DFT results

GGA-PBE run on Heusler Co2ZnGe(110) slab, d_slab = 8.0 Å finished: work function Φ = 4.8 eV
LDA run on PdAu, thin film exposing the (11-20) face, ~8 Å thick, outermost Au replaced by Zn finished: work function Φ = 5.0 eV